DFT results

DFT-PBE run on CsGaS2-mC16 (space group C2/c) finished: mean distance from S to its 2 nearest neighbours = 2.326 Å
DFT-PBE run on Si2Te3S (space group #5) finished: mean distance from S to its 2 nearest neighbours = 2.182 Å, mean distance from Te to its 2 nearest neighbours = 2.542 Å
DFT-r2SCAN run on Tl4Se3S (space group Fmm2) finished: mean distance from S to its 2 nearest neighbours = 2.584 Å
DFT-PBE run on Si2TeS3 (space group #5) finished: mean distance from S to its 2 nearest neighbours = 2.169 Å, mean distance from Te to its 2 nearest neighbours = 2.519 Å